Simulation summary

When the NdAu2Si2 (100) surface (#139) (4.3 Å thick) is calculated with PBEsol (remark: not the ground state), the near-Fermi-level density of states (DOS, window half-width ≈ 0.2 eV) is 1.282 states/eV per atom, the spin polarization ratio near the Fermi energy is 67.33 % and the highest spin moment of any atom is 3.167 μ_B.

When a (10-10) film of NbN (approximately 8 Å thick) is calculated with PBE, the near-Fermi-level density of states (DOS, window half-width ≈ 0.2 eV) is 0.471 states/eV per atom.

We ran PBE on the Ni2AlAs (100) surface (#31) (5.3 Å thick) and found that its near-Fermi-level density of states (DOS, window half-width ≈ 0.2 eV) is 0.695 states/eV per atom.

We ran r2SCAN+rVV10 on the Cr2In (110) surface (#139) (4.3 Å thick) and found that its near-Fermi-level density of states (DOS, window half-width ≈ 0.2 eV) is 0.756 states/eV per atom.

We ran PBE on a (110) film of Ni (approximately 7 Å thick) and found that its near-Fermi-level density of states (DOS, window half-width ≈ 0.2 eV) is 1.669 states/eV per atom, its spin polarization ratio near the Fermi energy is -82.17 % and its highest spin moment of any atom is 0.792 μ_B.

When the Ti2NO (11-20) surface (#166) (7.5 Å thick) is calculated with PBE, the near-Fermi-level density of states (DOS, window half-width ≈ 0.2 eV) is 0.705 states/eV per atom.

When the Hf4AgIn (100) surface (#12) (11.6 Å thick) is calculated with PBE, the near-Fermi-level density of states (DOS, window half-width ≈ 0.2 eV) is 1.284 states/eV per atom.

When the Ag3Sn (100) surface (#59) (4.8 Å thick) is calculated with PW91, the near-Fermi-level density of states (DOS, window half-width ≈ 0.2 eV) is 0.543 states/eV per atom.

When the TiSi (010) surface (#65) (12.6 Å thick) is calculated with PBE, the near-Fermi-level density of states (DOS, window half-width ≈ 0.2 eV) is 0.691 states/eV per atom.

We ran vdW-DF-cx on TiRh (#166) and found that its near-Fermi-level density of states (DOS, window half-width ≈ 0.2 eV) is 0.966 states/eV per atom and its average electron speed at the Fermi level is 4.330 10⁵ m/s.

We ran r2SCAN+D3(BJ)-ATM on the Ta6C5Si (100) surface (#12) (14.6 Å thick) and found that its near-Fermi-level density of states (DOS, window half-width ≈ 0.2 eV) is 0.371 states/eV per atom.

When the PdNiSi2 (010) surface (#31) (10.9 Å thick) is calculated with LDA, the near-Fermi-level density of states (DOS, window half-width ≈ 0.2 eV) is 0.320 states/eV per atom.

We ran LDA on TiCrC2 (#166) and found that its near-Fermi-level density of states (DOS, window half-width ≈ 0.2 eV) is 0.482 states/eV per atom and its average electron speed at the Fermi level is 2.873 10⁵ m/s.

We ran PBE+D3(BJ) on In2NP (#156) and found that its near-Fermi-level density of states (DOS, window half-width ≈ 0.2 eV) is 0.117 states/eV per atom.

When the RuNiGe2 (001) surface (#4) (14.2 Å thick) is calculated with PBE, the near-Fermi-level density of states (DOS, window half-width ≈ 0.2 eV) is 0.527 states/eV per atom.

We ran PBEsol on the (010) surface of HfZr2CN2 (Imm2) (6.9 Å film) and found that its near-Fermi-level density of states (DOS, window half-width ≈ 0.2 eV) is 0.304 states/eV per atom.

When a (100) film of GaSb (~11 Å thick, outermost Sb replaced by Bi) is calculated with r²SCAN, the near-Fermi-level density of states (DOS, window half-width ≈ 0.2 eV) is 0.303 states/eV per atom.

When GeBi2SeTe3 (R3m) is calculated with rev-vdW-DF2 (remark: doubtful: the k-mesh, or the interpolation on it, may be too coarse), the near-Fermi-level density of states (DOS, window half-width ≈ 0.2 eV) is 0.227 states/eV per atom.

When the NbMoN2 (11-20) surface (#187) (8.8 Å thick) is calculated with PBE, the near-Fermi-level density of states (DOS, window half-width ≈ 0.2 eV) is 0.392 states/eV per atom.

We ran PBE on the Zr2InC MAX phase (10-10) surface (14.4 Å thick) and found that its near-Fermi-level density of states (DOS, window half-width ≈ 0.2 eV) is 0.529 states/eV per atom.

When the CoAg (10-10) surface (#166) (4.6 Å thick) is calculated with PBEsol, the near-Fermi-level density of states (DOS, window half-width ≈ 0.2 eV) is 1.411 states/eV per atom, the spin polarization ratio near the Fermi energy is -80.04 % and the highest spin moment of any atom is 1.880 μ_B.

We ran r²SCAN on the (110) surface of NaBi (P4/mmm) (19.2 Å film) and found that its near-Fermi-level density of states (DOS, window half-width ≈ 0.2 eV) is 0.431 states/eV per atom.

When Ta2NbSi6 (#21) is calculated with PBEsol, the near-Fermi-level density of states (DOS, window half-width ≈ 0.2 eV) is 0.372 states/eV per atom.

When the MoP2 (100) surface (#12) (7.4 Å thick) is calculated with r²SCAN, the near-Fermi-level density of states (DOS, window half-width ≈ 0.2 eV) is 0.413 states/eV per atom.